Calculated properties

harmonic transition-state theory on rev-vdW-DF2 run on reaction Ir(MeCp)(cod)* → Ir(cyclo[CCH2CH2CHCHCH2CH2CH])(MeCp)* + H* on Ir(211) precovered with 5.5 H per nm², 1.82 nm² cell, cod: 1,5-cyclooctadiene (remark: this method missed its lab check on clean surfaces' barriers; an adsorbate's ring lies on the surface, and has nearly left its metal; the barrier may be far too high, as the path may not begin at the reactant's lowest pose; may be too fast, as any rise to the separated fragments isn't counted) finished: log10 of the forward rate constant in s⁻¹ (200 °C) = 7.4, log10 of the forward rate constant in s⁻¹ (300 °C) = 8.2, log10 of the forward rate constant in s⁻¹ (400 °C) = 8.9